Computed values

r²SCAN gives a Fe5Sn(10-10) slab (P-3m1, no. 164) (film thickness 14.2 Å) a total magnetic moment per atom of 2.2 Bohr magnetons per atom.
rVV10 predicts that an ultrathin sheet of PS4V (C2/m, no. 12) (number of layers: 1) has a total magnetic moment per atom of 0.1 Bohr magnetons per atom.
TM predicts that MnNiSe2 (P-3m1, no. 164) (remark: doubtful) has a total magnetic moment per atom of 0.8 Bohr magnetons per atom.
GGA-PBEsol predicts that CaCoF4 (I41/a, no. 88) has a total magnetic moment per atom of 0.5 Bohr magnetons per atom.
HISS predicts that a (010)-oriented film of AlCo2NiPt2 (approximately 7 Å thick, indexed in the ordered unit cell, with Ru on the outermost Al sites) has a total magnetic moment per atom of 1.1 Bohr magnetons per atom.
mBEEF predicts that La4MoS2SeTe8 (Cm, no. 8) has a total magnetic moment per atom of 0.1 Bohr magnetons per atom.
r²SCAN predicts that Co4NbTa (Cmc21, no. 36) (remark: doubtful) has a total magnetic moment per atom of 1.2 Bohr magnetons per atom.
r2SCAN+rVV10 gives an I6MnRb2(111) slab (Fm-3m, no. 225) (film thickness 6.4 Å) a total magnetic moment per atom of 0.3 Bohr magnetons per atom.
HSE gives a Ca2Fe2Ge2N(010) slab (C2/m, no. 12) (film thickness 5.9 Å) a total magnetic moment per atom of 0.8 Bohr magnetons per atom.
HSE predicts that Co2CuRu3 (Amm2, no. 38) has a total magnetic moment per atom of 0.8 Bohr magnetons per atom.
AM05+U gives CoLi9Mg2O3 (P-3m1, no. 164) a total magnetic moment per atom of 0.1 Bohr magnetons per atom.
r²SCAN gives a BiCuMnSe3(010) slab (P21/m, no. 11) (film thickness 5.9 Å) (remark: not the ground state) a total magnetic moment per atom of 0.6 Bohr magnetons per atom.
GGA-PBEsol gives a (001)-oriented film of Ni4Pt5 (approximately 8 Å thick, {210} in cubic notation, with copper replacing the outermost nickel) a total magnetic moment per atom of 0.2 Bohr magnetons per atom.
r²SCAN predicts that the (100) surface of Sc2Mn2Ga2C (C2/m) (8.7 Å film) has a total magnetic moment per atom of 0.8 Bohr magnetons per atom.
GGA-PBEsol gives an Ag3CoCu2(100) slab (C2/m, no. 12) (film thickness 4.1 Å) a total magnetic moment per atom of 0.3 Bohr magnetons per atom.
GGA-PBEsol gives a FePt2(10-10) slab (P-62m, no. 189) (film thickness 6.4 Å) a total magnetic moment per atom of 1.3 Bohr magnetons per atom.